DFT results

With GGA-PBEsol, we obtain for Cd$_2$CrO$_4$ (space group Fmmm, orthorhombic) (remark: not the ground state) an energy of formation of -1.3 eV/atom.